DFT results

graphite cut parallel to the (0001) plane, one impact of a neutral 14 eV Ar atom, incident at 60° from the normal, on a line that passes 1.74 Å from C at the top and 1.03 Å from C at the top, slab at 0 K, at the moment of the greatest force on the projectile by r²SCAN+rVV10 on r²SCAN geometries (remark: not checked against measurements; one trajectory, not a mean) -> potential energy with respect to the substrate at rest and the projectile at infinite separation 2.38 eV
surface reaction PH3* → PH2* + H* on the Ni-terminated δ-Ni2Si(100) surface (axes b < a < c) by rev-vdW-DF2 (remark: this method missed its lab check) -> reaction barrier measured from the adsorbed reactant 0.12 eV, saddle-point energy with respect to the gaseous reactant -1.41 eV
AlNi3 (Pm-3m, no. 221), interstitial boron diffusion by r²SCAN + harmonic transition-state theory (remark: not checked against measurements; run without spin, though r2SCAN would give the crystal moments) -> log10 of the diffusion coefficient in m²/s at 100 °C -39.1, log10 of the diffusion coefficient in m²/s at 400 °C -24.1, log10 of the diffusion coefficient in m²/s at 800 °C -17.1, diffusion activation energy Q (from the slope of the Arrhenius plot at 400 °C) 2.51 eV, common logarithm of the diffusion frequency factor D₀ in m²/s at 400 °C -5.3
polar orthorhombic Hf0.5Zr0.5O2 containing Si on 3.12% of cation sites and uncompensated V_O on 1.56% of O sites, stress-free, one quasi-random Zr16Hf15SiO63 cell, lowest unconstrained path found for polarization reversal in 32 formula units by HSE06 on r²SCAN+rVV10 geometries (remark: not checked against measurements; the saddle is unconfirmed; a path that begins at a vacancy wasn't tried) -> barrier height for polarization switching 53.9 meV per formula unit
In-Ga-Zn oxide (amorphous, 1:3:6 metal atomic ratio), O atom (bonded to 1 In and 3 Zn; 3.92 Å from the defect) at interstitial H (charge +1; as a hydroxyl; nearest metals Zn at 2.5 Å, Zn at 2.5 Å, In at 2.7 Å, Ga at 2.9 Å and Zn at 3.0 Å) by LAK on r²SCAN geometries (remark: such values missed their lab check; a learned potential made the glass; the structure isn't a minimum in HSE06) -> C_Q(¹⁷O) 2.47 MHz
AbA BaC-stacked antiparallel heterobilayer of PtS2 on H-MoTe2, sites lettered from the bottom, anions in capitals, strained to a common lattice by rev-vdW-DF2 with spin-orbit coupling (remark: not checked against measurements) -> valence-band maximum (VBM) at K vs. vacuum above the slab -5.339 eV, fraction of the VBM state localized on layer 1 from the bottom 98 %, fraction of the VBM state localized on layer 2 from the bottom 2 %, conduction band edge E_c at 0.70 of the Γ–K distance from the zone center, relative to the vacuum level on the upper side -4.833 eV, layer 1 character of the conduction-band minimum (bottom layer = 1) 11 %, layer 2 character of the conduction-band minimum (bottom layer = 1) 89 %
the gas-phase dissociative ionization e⁻ + GaMe2(CF3) → GaMe(CF3) + CH3⁺ + 2 e⁻ by CCSD(T)//ωB97X-D3(BJ) (remark: not checked against measurements) -> thermochemical reaction threshold ΔE(0 K) 13.12 eV
InGaZnO4 quenched into the amorphous state at 3 K ps⁻¹, O atom (bonded to 1 Ga and 2 Zn; 2.75 Å from the defect) at interstitial H (charge +1; as a hydroxyl; nearest metals Zn at 2.6 Å, Ga at 2.6 Å, Zn at 2.7 Å, In at 2.8 Å and In at 3.2 Å) by HSE06 on r²SCAN geometries (remark: such values missed their lab check; a learned potential made the glass; includes a lasting rearrangement of the glass) -> C_Q(¹⁷O) 5.35 MHz